compound & space group & case & functional & remark & result \\
\hline
FeTa2Te6 & C2/m & - & r²SCAN+rVV10 & - & formation energy -0.3 eV/atom \\
Co2Mn2Si & R-3m, rhombohedral & (11-20) facet & DFT (r2SCAN) & - & surface energy 2.1 J/m2 \\
zircon-type VYO4 & - & (310) facet & DFT (r2SCAN) & - & surface energy 0.8 J/m2 \\
CdPbAg2Te4 & I-4, tetragonal & - & r²SCAN+rVV10 & - & shear modulus 11 GPa; Young's modulus 30 GPa \\
AgCu3PO2 & P1, triclinic & - & r²SCAN+rVV10 & the magnetic order is undecided & net magnetic moment 0.0 μB/atom \\
FeK4Te3 & Cc, monoclinic & - & DFT (r2SCAN) & the magnetic order is undecided & net magnetic moment 0.1 μB/atom \\
HfGeAs2 & Pmmn, orthorhombic & no spin & r²SCAN+rVV10 & - & formation energy -0.6 eV/atom \\
AlMoO7P & P-1, triclinic & - & r²SCAN+rVV10 & - & volume 11 Å³/atom \\
V2CrFeLiCsO9 & P2_1/m, monoclinic & - & hybrid DFT (HSE06) & - & calculated band gap 3.1 eV \\
BiLiSe2 & Fd-3m, cubic & (100) facet & r²SCAN+rVV10 & - & surface energy 0.4 J/m2 \\
ZnIrCl5 & C2/c & no spin & r²SCAN+U+rVV10 & - & formation energy -0.9 eV/atom \\
WYO4 & P2_1/m, monoclinic & - & r²SCAN+U & - & calculated least direct gap 2.07 eV \\
VSn2O4 & P4_2/mbc, tetragonal & - & DFT (r2SCAN) & - & formation energy -1.9 eV/atom \\
In4C & P-3m1, trigonal & - & DFT (r2SCAN) & - & formation energy 0.0 eV/atom \\
V3MnFe2 & P4/mmm & - & DFT (r2SCAN) & - & volume 13 Å³/atom \\
TaTcO4 & I41md & - & DFT (r2SCAN) & - & density 8.36 g/cm³; energy above competing phases 37 meV/atom; cohesive energy 6.63 eV/atom \\
In3AsS6 & P1, triclinic & - & r²SCAN+rVV10 & - & volume 22 Å³/atom \\
SnScBiO5 & P2_1/m, monoclinic & - & r²SCAN+rVV10 & - & density 7.36 g/cm³; energy above competing phases 18 meV/atom; cohesive energy 5.44 eV/atom \\
Ru5Co & P-6m2, hexagonal & - & DFT (r2SCAN) & - & largest atomic moment 1.80 μB; magnetisation 0.00 T; size of the spin polarisation at Fermi level 0.00 %; lead of parallel spins over the best other order -5 meV per magnetic atom \\
SnZn2Sr2N4 & R-3m, rhombohedral & - & DFT (r2SCAN) & - & bulk modulus 132 GPa \\
BaSrZrO4 & Cmme & - & DFT (r2SCAN) & - & formation energy -3.4 eV/atom \\
LaFe4Al8 & P1 & - & DFT (r2SCAN) & - & shear modulus 78 GPa; Young's modulus 188 GPa \\
Ti2NiTe5 & C2/m, monoclinic & - & r²SCAN+rVV10 & - & formation energy -0.6 eV/atom \\
HfCrNSe2 & C2/m, monoclinic & - & r²SCAN+rVV10 & - & largest atomic moment 2.89 μB; magnetisation 0.00 T; lead of parallel spins over the best other order -12 meV per magnetic atom \\